Calculated properties

r2SCAN ΔSCF on r2SCAN+rVV10 geometries predicts that an N atom (in C8H25N4Sn; bonded to H, 2 C and Sn; donating an H bond to O) of reacted Sn(NMe2)4 (turned into C8H25N4Sn (with H from the slab, on Hf and N)) on aminated monoclinic HfO2(001), with 3.8 bridging NH2 and 3.8 bridging OH per nm² (coverage 0.95 per nm²) (remark: its lab check passed, but had no case like this; the surface is metastable, as it has a lower form; other products may be lower) has a N 1s core-level binding energy (CLBE, from the surface's pre-adsorption vacuum level, aligned to one measured peak) of 404.35 eV.